WC+SOC run on La4Pt4MgIn [P4/m] finished: average DOS within approximately ±0.4 eV of the Fermi level = 0.675 states/eV per atom